Simulation summary

When BaAs2 (C2/c) is calculated with r²SCAN (remark: without LO-TO splitting), the highest zone-center phonon frequency is 146 cm-1.

When cubic antiperovskite Ca3GeO (Pm-3m) (at 4 GPa) is calculated with BLYP (remark: without LO-TO splitting), the highest zone-center phonon frequency is 365 cm-1.

When Nb8Ag (I4/mmm) (-0.5% biaxial strain in the (001) plane) is calculated with PBEsol (remark: without LO-TO splitting), the highest zone-center phonon frequency is 229 cm-1.

We ran HSE06 on ZnRh3 (P-6m2) and found that its theoretical band gap is 0.00 eV.

When CsAgZnTe2 (I-4m2) is calculated with PBEsol, the mean electron effective mass is 0.16 m_e.

When SnSi (Cm) is calculated with GFN1-xTB (tight binding), the highest zone-centre vibration of the computed cell is 504.5 cm⁻¹.

When In2Se5 (I4/m) is calculated with PBEsol, the mean electron effective mass is 0.18 m_e.

We ran PBEsol on Al4NP3 (Amm2) (at 4 GPa) (remark: without LO-TO splitting) and found that its highest zone-center phonon frequency is 584 cm-1.

We ran LDA on Ga2SbTe4 (I4/m) and found that its density of states within about 0.2 eV of the Fermi level is 0.660 states/eV per atom.

When InB6P7 (Imm2) is calculated with r²SCAN+D3(BJ)-ATM, the formation energy is -0.28 eV/atom.

We ran PBEsol on CdHg3Se4 (Pm-3m) and found that its density of states within about 0.4 eV of the Fermi level is 0.381 states/eV per atom and its highest zone-centre vibration of the computed cell is 161.6 cm⁻¹.

We ran PBEsol on Bi3O4I (P4/mmm) and found that its bulk modulus is 67 GPa.